compound  case  functional  closest bonding distance of adsorbate C to surface Y [Å]  closest bonding distance of adsorbate N to surface Y [Å]  closest bonding distance of adsorbate W to surface O [Å]  largest Δr(W–N) upon adsorption [Å]  largest Δr(C–N) upon adsorption [Å]  largest Δr(C–H) upon adsorption [Å]
W(NtBu)2(NMe2)2 adsorbed on fluorinated bixbyite Y2O3(111), with 3.1 bridging F per nm²  molecularly adsorbed at 0.52 per nm²  r2SCAN+rVV10  2.96  2.56  2.10  0.117  0.038  0.013